Computed values

SnBiSbSe4, two-dimensional structure by HSE06@PBE (remark: doubtful) -> ionisation energy 5.7 eV
SnSSe, two-dimensional structure, uniaxial Δa/a0 = +1.2%, with a the shortest lattice vector by GGA-PBEsol (remark: doubtful) -> ionisation energy 6.3 eV
TiSeTe, two-dimensional structure by DFT-LDA -> ionisation energy 5.5 eV
Bi5SbTe9, two-dimensional structure, both in-plane lattice constants changed by -1% by r²SCAN+rVV10 -> ionisation energy 5.4 eV
Sb2Se3 (antimony selenide), two-dimensional structure by HSE06@PBE -> ionisation energy 5.5 eV
ScSbSe2Te, two-dimensional structure by GGA-PBE (remark: doubtful) -> ionisation energy 5.0 eV
InGaSe2, sheet by GGA-PBE (remark: doubtful) -> ionisation energy 5.8 eV
PbSb2Te4, two-dimensional structure by GGA-PBEsol -> ionisation energy 5.1 eV
AgP2BiS6, two-dimensional structure by r²SCAN (remark: doubtful) -> ionisation energy 6.5 eV
ScTeCl, two-dimensional structure, using the GaTeCl cell parameters by HSE -> ionisation energy 7.7 eV
Au2SO4, sheet by PBE+D3(BJ)-ATM -> ionisation energy 5.8 eV
NiBrI, two-dimensional structure by WC (remark: doubtful) -> ionisation energy 5.0 eV
AgBP2S6, two-dimensional structure by r²SCAN+rVV10 -> ionisation energy 5.9 eV
GeSb2Te4 (GST124), two-dimensional structure, both in-plane lattice constants changed by +1% by r²SCAN (remark: doubtful) -> ionisation energy 4.8 eV
W2ZrS3Se3, sheet by vdW-DF (remark: doubtful) -> ionisation energy 5.8 eV
Sb2AsPS8, sheet by GGA-PBEsol -> ionisation energy 5.6 eV
GaN (gallium nitride), two-dimensional structure by GGA-PBE -> ionisation energy 5.3 eV
Zn2NBr, sheet by LAK -> ionisation energy 4.4 eV
InTe (indium monotelluride), two-dimensional structure by PBE0@PBE -> ionisation energy 6.2 eV
Ga4SeS3, two-dimensional structure, -1.6% in-plane uniaxial strain perpendicular to the shortest lattice vector by r²SCAN (remark: doubtful) -> ionisation energy 6.4 eV
MoTe2 (molybdenum ditelluride), two-dimensional structure by GGA-PBEsol -> ionisation energy 4.9 eV
WSeTe, two-dimensional structure, +2% in-plane uniaxial strain perpendicular to the shortest lattice vector by HSE -> ionisation energy 5.2 eV
BiInSb2Te6, two-dimensional structure, both in-plane lattice constants changed by +2.4% by PBE+D3 (remark: doubtful) -> ionisation energy 5.1 eV
GaTe (gallium telluride), two-dimensional structure by GGA-PBE -> ionisation energy 5.3 eV
Na2H6SnS6, sheet by PBEsol+D3(BJ) -> ionisation energy 5.6 eV
MoSe2 (molybdenum diselenide), two-dimensional structure by GGA-PBE -> ionisation energy 5.3 eV
BiSbS3, sheet by rSCAN (remark: doubtful) -> ionisation energy 6.4 eV
InBiSb4Se6Te3, two-dimensional structure by GGA-PBE (remark: doubtful) -> ionisation energy 5.1 eV
Bi4Se3S3, two-dimensional structure by RPBE (remark: doubtful) -> ionisation energy 5.0 eV
GeBi2Te4, two-dimensional structure by GGA-PBE (remark: doubtful) -> ionisation energy 4.6 eV
Ge2SSe, sheet by GGA-PBEsol -> ionisation energy 4.2 eV
SnSe (tin selenide), two-dimensional structure by MS2 -> ionisation energy 4.8 eV